Computed values

r²SCAN predicts that Zr4C3O [Cmmm] has an electron-phonon coupling constant λ of 0.396 and an electrons' mean free path at 300 K of 9.224 nm.
r²SCAN predicts that ZnIr₂Ge [Fm3̄m, #225] (using the Ni₂ZnGe cell parameters) has an electron-phonon coupling constant λ of 0.358 and an electrons' mean free path at 300 K of 32.94 nm.
r²SCAN gives W₂TaN₃ [Cm, #8] an electron-phonon coupling constant λ of 1.388 and an electrons' mean free path at 300 K of 2.212 nm.
PBEsol predicts that MoPt2-type Pt₂V has an electron-phonon coupling constant λ of 0.368 and an electrons' mean free path at 300 K of 7.564 nm.
r²SCAN gives MoTaAsP [Imm2, #44] an electron-phonon coupling constant λ of 0.303 and an electrons' mean free path at 300 K of 8.667 nm.
r²SCAN predicts that PtCoGeSi [Pmc2₁, #26] has an electron-phonon coupling constant λ of 0.267 and an electrons' mean free path at 300 K of 9.780 nm.
r²SCAN gives Mo₃Nb₂Ti [Amm2, #38] an electron-phonon coupling constant λ of 0.639 and an electrons' mean free path at 300 K of 4.960 nm.
r²SCAN predicts that IrPtW₂ [Amm2, #38] has an electron-phonon coupling constant λ of 0.703 and an electrons' mean free path at 300 K of 2.923 nm.
r²SCAN gives Ta₂SrBaO₆ [P4/mmm, #123] ([001], [110] shear strain component = +1.2%) an electron-phonon coupling constant λ of 0.237 and an electrons' mean free path at 300 K of 15.50 nm.
PBEsol predicts that PtNiCuAl3 [P3m1] (+2.4% uniaxial strain along [1-100]) has an electron-phonon coupling constant λ of 0.357 and an electrons' mean free path at 300 K of 14.52 nm.
r²SCAN predicts that LiPd₂Ca₂ [Immm, #71] has an electron-phonon coupling constant λ of 0.153 and an electrons' mean free path at 300 K of 23.81 nm.
r²SCAN gives PdV₂ [Fmmm, #69] an electron-phonon coupling constant λ of 0.826 and an electrons' mean free path at 300 K of 2.890 nm.
PBEsol predicts that Mo₃P [Pm3̄n, #223] (using the V₃P cell parameters) has an electron-phonon coupling constant λ of 0.549 and an electrons' mean free path at 300 K of 7.109 nm.
PBEsol predicts that Ti3Mo [Cmcm] (remark: doubtful) has an electron-phonon coupling constant λ of 1.129 and an electrons' mean free path at 300 K of 1.376 nm.
r²SCAN gives AlZnRhIr [F4̄3m, #216] an electron-phonon coupling constant λ of 0.111 and an electrons' mean free path at 300 K of 40.04 nm.
r²SCAN gives InNiSn [F-43m] an electron-phonon coupling constant λ of 0.268 and an electrons' mean free path at 300 K of 17.87 nm.